Simulation summary

With RPA@r2SCAN, we obtain for Li2Ag2SeS in Pm an E_mix (ref. LiAgS and LiAgSe, both Pmn21) of 5.852 meV atom⁻¹.